Task: estimate the PBEsol + non-self-consistent spin-orbit coupling on rescaled r2SCAN geometries result for Pt2 Si1 (I4/mmm) (remark: not checked against measurements).
Answer: bulk Sharvin conductance per unit area in the [010] direction at room temperature 0.480 ×10¹⁵ S/m²

Task: estimate the RPBE on rescaled r2SCAN geometries result for Al3 Ni2 (P-3m1) (remark: not checked against measurements).
Answer: bulk Sharvin conductance per unit area in the [1-100] direction at room temperature 0.584 ×10¹⁵ S/m²